Calculations on AgAlTe$_2$ in #122 with AM05 (remark: doubtful: it includes the strain energy of another functional's geometry) yield a formation energy from the elements of -0.28 eV per atom.
With PET-OMat-S (machine-learned potential), we obtain for HfPtCuIn in F-43m a formation energy from the elements of -0.56 eV per atom.
Calculations on In$_3$Bi$_3$Se$_7$S in #160 with DFT (LDA) (remark: doubtful: it includes the strain energy of another functional's geometry) yield a formation energy from the elements of -0.39 eV per atom.
With DFT-r2SCAN, we obtain for PdTeO$_3$ in #11 (remark: doubtful: it includes the strain energy of another functional's geometry) a formation energy from the elements of -0.81 eV per atom.
With DFT-PBEsol, we obtain for Zr$_2$InGa$_2$ in #127 a formation energy from the elements of -0.55 eV per atom.
Calculations on Sr$_2$La$_2$O$_5$ in #64 with SOGGA (remark: doubtful: it includes the strain energy of another functional's geometry) yield a formation energy from the elements of -3.09 eV per atom.
With rVV10, we obtain for a two-dimensional crystal of Ni$_3$GeTe$_2$ in #194 (1L) a formation energy from the elements of -0.11 eV per atom.
Calculations on CuZnBi in F-43m with r²SCAN+SOC (remark: doubtful: it includes the strain energy of another functional's geometry) yield a formation energy from the elements of 0.14 eV per atom.
With DFT-r2SCAN, we obtain for BaCuBi in #109 a formation energy from the elements of -0.64 eV per atom.
With DFT (LDA), we obtain for Os$_2$O$_2$BrCl$_3$ in #5 a formation energy from the elements of -1.13 eV per atom.
Calculations on PdNi$_2$B in #63 with DFT-PBEsol yield a formation energy from the elements of -0.26 eV per atom.
Calculations on Ba2Se3S in P1 with WC (remark: doubtful: it includes the strain energy of another functional's geometry) yield a formation energy from the elements of -1.41 eV per atom.
With DFT-PBEsol, we obtain for LaCoBC in #9 a formation energy from the elements of -0.29 eV per atom.
With SOGGA, we obtain for NaLiNb$_2$Se$_4$ in #164 (remark: doubtful: it includes the strain energy of another functional's geometry) a formation energy from the elements of -1.07 eV per atom.
Calculations on AgAlO$_2$ in #122 with DFT-HSE06 yield a formation energy from the elements of -1.98 eV per atom.
Calculations on AgZn$_2$BO$_4$ in #121 with DFT-r2SCAN yield a formation energy from the elements of -1.66 eV per atom.
Calculations on FeRu$_2$B$_3$ in #155 with DFT-r2SCAN yield a formation energy from the elements of -0.18 eV per atom.
With r²SCAN+rVV10, we obtain for Pd2NiTe6 in P-31m a formation energy from the elements of -0.31 eV per atom.
Calculations on Pd$_2$NiSn$_4$ in #166 with rMS-RPBEl (remark: doubtful: it includes the strain energy of another functional's geometry) yield a formation energy from the elements of -0.41 eV per atom.
Calculations on Ga2AlAsSb2 in C222 with rVV10 (remark: doubtful: it includes the strain energy of another functional's geometry) yield a formation energy from the elements of -0.19 eV per atom.
Experiment gives CaNb2O6 (Pbcn) a formation enthalpy of -2675.2 kJ/mol, or -3.0807 eV/atom (298 K). Calculations on CaNb$_2$O$_6$ in #12 with DFT-PBEsol yield a formation energy from the elements of -2.97 eV per atom.
Calculations on La$_3$Cu$_4$P$_4$O$_2$ in #139 with DFT-HSE06 (remark: doubtful: it includes the strain energy of another functional's geometry) yield a formation energy from the elements of -1.52 eV per atom.
Calculations on CuAg$_3$Cd$_2$Ge$_2$Se$_4$Te$_4$ in #1 with DFT-HSE06 yield a formation energy from the elements of -0.34 eV per atom.
Calculations on a sheet of LiZnCl3 in C2/m (1 layer) with optPBE-vdW (remark: doubtful: it includes the strain energy of another functional's geometry) yield a formation energy from the elements of -1.57 eV per atom.